formula & system & theory & remark & +1/0 CTL referenced to the VBM of amorphous ZrO$_{2}$ [eV] \\
\hline
near-interfacial V_O in an amorphous ZrO$_{2}$/Al$_{2}$O$_{3}$ bilayer, both layers amorphous & at a depth of 0.5 Å in amorphous Al$_{2}$O$_{3}$ from interface 2, with 2 Al and 1 Zr nearest neighbors & r2SCAN & one site in one model; the same calculation in HSE06 missed its lab check & 2.49 \\